Within r²SCAN, Nb4GaSnC2 in P-6m2 is found to have a plasma energy (a) of 5.6 eV and a plasma energy (c) of 2.6 eV.